First-principles data

At the PW91 level, a (100) film of Fe2Co5 (about 8 Å thick ({310} on the underlying cubic axes)) shows an electronic DOS in a window of about ±0.2 eV centered on the Fermi energy of 1.268 states/eV per atom, a spin polarization near EF of -72.42 % and a max. atomic spin moment ms of 2.870 μB.
At the DFT-PBEsol level, a (101̄0)-oriented film of GaN (t ≈ 8 Å, outermost Ga atoms replaced with Sc) shows a mean distance to the closest neighbouring atom of 1.946 angstrom, a thickness t measured between outermost atomic centres of 6.628 angstrom and a first-neighbor distance from a substitutional site to the film's host atoms of 2.000 angstrom.
At the r²SCAN+rVV10 level, ZrS₂ (1 0 0) (Pca2₁) (12.8 Å thick) (remark: doubtful: it includes the strain energy of another functional's geometry) shows a γ_surf of 1.2 J/m2.
According to DFT (LDA), a substitutional Te impurity at the Br site in SbSBr (Pnma) (1/8 substitution) (remark: doubtful: the moment doesn't fit the electron count, so bands are partly filled on this k-mesh) has a net spin magnetisation per cell of 0.619 μB and a max. atomic spin moment ms of 0.228 μB.